crystal  symmetry  system  theory  result
TiNbN2  R-3m  -  PET-OMAD-S (machine-learned potential)  ΔEf -1.58 eV per atom
HfZr2TiN4  Cmme  -  LDA  DOS within ~0.4 eV of EF 0.351 states/eV per atom
BiAlO3  Imma  -  r2SCAN  ΔEf -2.29 eV per atom
H2PbAlO2F3  P-1  +2.4% biaxial strain parallel to (001)  PBE  strain energy per atom 3.027 meV per atom; average in-plane stress (σxx + σyy)/2 (tensile > 0) 1.716 GPa